Simulation summary

Al on the Sc site (Al(Sc)) in cubic Sc2O3 (space group No. 206) (Wyckoff 8a site, 6-fold coordinated by O, mean neighbour distance 2.12 Å) was studied in DFT (r2SCAN), where its nearest-neighbour Al–O distance, charge state +2 equals 1.87 Å and its Al dopant offset from the lattice site at q = +2 equals 0.18 Å.